Calculated properties

Calculations on t-phase ZrO2 (P42/nmc) with 6.25% La (cation-site basis) and 1.56% compensating O vacancies (O-site basis) (on a (001) polar-phase template at 0% epitaxial strain, in its own energetically favored orientation, one Zr30La2O63 quasirandom configuration) with r²SCAN+rVV10 yield an effective coordination number of lanthanum of 7.1, an average bond length of La of 2.419 angstrom, an effective coordination number of zirconium of 6.3, an average bond length of Zr of 2.143 angstrom, an effective coordination number of oxygen of 3.2 and an average bond length of O of 2.152 angstrom. Calculations on an antiparallel bilayer of H-MoTe2 in AbA CbC stacking (bottom-up stacking notation, uppercase anions) with rev-vdW-DF2 (remark: not checked against measurements) yield a frequency of the shearing vibration between rigid layers of 9.9 1/cm and a layer-breathing phonon frequency with the layers treated as rigid of 21.9 1/cm. Calculations on gaseous AuCl(CO) with PBE0-D3(BJ) yield an electric dipole moment of 3.67 D, an energy of the highest-lying occupied molecular orbital of -8.31 eV, a calculated HOMO-LUMO energy gap of 5.98 eV, a zero-point vibrational energy of 25.0 kJ mol⁻¹, a standard molar entropy at 298 K of 297 J/(mol K) and a harmonic wavenumber of the strongest infrared band of 2229 1/cm. With scalar-relativistic MP2, we obtain for a free pair of neutral sodium and strontium atoms (lowest-energy electronic solution found, vs. two non-interacting atoms) (remark: not checked against measurements) a potential energy of interaction with the atoms 0.7 Å apart of 300.5 eV, a potential energy of interaction with the atoms 0.8 Å apart of 186.2 eV, a potential energy of interaction with the atoms 0.9 Å apart of 122.3 eV, a potential energy of interaction with the atoms 1 Å apart of 84.38 eV, a potential energy of interaction with the atoms 1.1 Å apart of 59.89 eV and a potential energy of interaction with the atoms 1.2 Å apart of 42.76 eV.